Computed values

* InAl3AsSb3 [Cm], (001)-plane biaxial strain: +3%, cell clamped out of plane: r2SCAN computed lowest direct bandgap 0.507 eV
* Cs2KZrOH5 [I4mm]: HSE06 computed lowest direct bandgap 3.764 eV
* rhombohedral tungsten(IV) sulfide, under 2 GPa: r2SCAN+D3(BJ) computed lowest direct bandgap 2.027 eV; vs lab value: WS2 (3R, R3m) at ambient pressure: smallest direct gap 2.06 eV (77 K, A exciton transition energy, exciton binding not added)
* Ag2PbGeCl6 [R3]: GW (G₀W₀@HSE06) computed lowest direct bandgap 5.417 eV
* LiRhS2 [P-3m1], +3% [0001]/[1-100] shear strain: DD-r2SCANH+SOC computed lowest direct bandgap 1.926 eV
* Sr2CaSe3 [P-3m1]: PBEsol computed lowest direct bandgap 2.664 eV
* BeCd4Se3Te2 [Imm2]: HSE06 computed lowest direct bandgap 1.391 eV
* NaAg3SiSe4 [P-43m]: HSE06 computed lowest direct bandgap 1.586 eV
* B3 beryllium selenide, +2.25% [001]/[110] shear strain: r2SCAN-L computed lowest direct bandgap 4.591 eV; vs lab value: unstrained BeSe (zincblende, F-43m): smallest direct gap 5.5 eV (direct gap at zone centre)
* Cu2Al2SSe3 [C2]: LDA (VWN) computed lowest direct bandgap 1.016 eV
* ordered BaS0.5Te0.5 [P4/mmm]: HSE06 computed lowest direct bandgap 2.530 eV, energy relative to the R-3m phase 58.42 meV per atom
* Be2Zn3S4Se [I-4m2], +2.4% [100]/[001] shear strain: r2SCAN0 computed lowest direct bandgap 4.873 eV